Calculated properties

We ran binary-encounter-Bethe (BEB) theory on Hartree-Fock orbitals with an ωB97M-V threshold on gaseous MgH(vinyl) (name: hydrido(vinyl)magnesium) (remark: not checked against measurements) and found that its σ_ion (total, electron impact, 70 eV) is 8.59 Å², its σ_ion (total, electron impact, 100 eV) is 8.01 Å², its σ_ion (total, electron impact, 200 eV) is 6.00 Å², its σ_ion (total, electron impact, 500 eV) is 3.37 Å² and its σ_ion (total, electron impact, 1000 eV) is 2.00 Å². When a C atom (bonded to 3 F and C; one of 4 alike) of gaseous bis(hexafluoroacetylacetonato)palladium (Pd(hfac)2) (one molecule in free space) is calculated with HSE06 ΔSCF on r²SCAN+rVV10 geometries (remark: its lab check passed, but lacked some of these elements), the C 1s core ionization energy (vacuum-level reference, calibrated using one measured peak) is 298.94 eV and the C 1s BE shift from C with 4 bonded H neighbors in CH₄ vapor is 8.09 eV. We ran RPBE on Ag segregated at the Σ7 (321)[-111] symmetric tilt grain boundary in fcc Cu (one solute per 0.96 nm² of boundary area) (remark: the same calculation in r2SCAN missed its lab check) and found that its energy change on moving the solute from a substitutional site in bulk Cu to the most stable segregation site is -0.47 eV. When subsurface F_i in CoSi₂(111) (Si termination) (F areal density 2.0 nm⁻², energetically preferred site in the top 2.58 Å of the solid) is calculated with RPBE on rescaled rev-vdW-DF2 geometries (remark: the same calculation in rev-vdW-DF2 missed its lab check on pure metals; the thin clean slab is slightly more stable with its upper planes slid), the energy change on inserting one F atom into the solid from gaseous HF with evolution of ½ H₂ gas (negative if energy is released) is 2.80 eV and the E − E(F on surface) is 3.80 eV. We ran r²SCAN+rVV10 on a free-standing (010) film of 6 cation layers cut from monoclinic (P21/c) Hf0.5Zr0.5O2 (Hf and Zr in alternate planes, with 1 × (3 O replaced by 2 N) on each face per 27 Å² cell) (remark: not checked against measurements) and found that its effective coordination number CN_eff for cation plane 1, starting from the termination with the higher vacuum level is 4.6, its effective coordination number CN_eff for cation plane 2, starting from the termination with the higher vacuum level is 6.0, its effective coordination number CN_eff for cation plane 3, starting from the termination with the higher vacuum level is 6.7, its effective coordination number CN_eff for cation plane 4, starting from the termination with the higher vacuum level is 6.7, its effective coordination number CN_eff for cation plane 5, starting from the termination with the higher vacuum level is 6.9 and its effective coordination number CN_eff for cation plane 6, starting from the termination with the higher vacuum level is 4.8. We ran rev-vdW-DF2//r²SCAN+rVV10 on originally adsorbate-free bixbyite Y₂O₃(111) following oxygen-to-chlorine exchange (0.5 O removed per nm², 2 Cl added per O removed) (1.94 nm² supercell) and found that its vacuum level shift relative to the unmodified surface, referenced to the electrostatic potential deep in the slab is 0.30 eV. We ran RPBE ΔSCF on r²SCAN+rVV10 geometries on a Ru atom (bonded to 7 C, and to 3 Ru of the surface) of intact adsorbed tricarbonyl(1,3-cyclohexadiene)ruthenium on Ru(0001) slab with an ordered (2×2) overlayer of O adatoms in threefold hcp positions (¼ monolayer) (adsorbate coverage of 0.99 per nm²) (remark: its lab check passed, but had no case like this; less sure for a transition metal in a compound) and found that its binding energy Eb of the ruthenium 3d5/2 level with respect to the Fermi energy after calibration to one experimental line is 280.68 eV and its Ru 3d5/2 binding energy shift relative to the substrate peak is 0.69 eV. We ran ωB97M-V/SMD//B3LYP-D4 with 12 explicit outer waters plus a DLPNO-CCSD(T) correction found without them on the aqueous equilibrium [Hf(OH)2(H2O)6]²⁺ + Cl⁻ + H⁺ ⇌ [HfCl(OH)(H2O)6]²⁺ + H2O (remark: not checked against measurements, and ωB97M-V/SMD's mean absolute error on binding constants is 1.8 log units) and found that its logarithm of the equilibrium constant (log_10 K) at 25 °C is 0.4.